Crystal	Symmetry	Case	Method	Result
Mn3Co4Si	I4/mmm	-	r2SCAN	lattice constant a 3.980 Å; lattice constant c 11.29 Å
Zr3CoBi	P21/m	-	MS-B86bl	calculated band gap 0.0 eV
Ga4BP5	R3m, rhombohedral	(11-20) surface, 3.7 Å slab	HSE06	calculated band gap 2.4 eV
WMo2SnS8	P3m1, trigonal	neutral O interstitial defect, simulation box of 36 atoms	PBEsol	density of states within about 0.4 eV of the Fermi level 0.121 states/eV per atom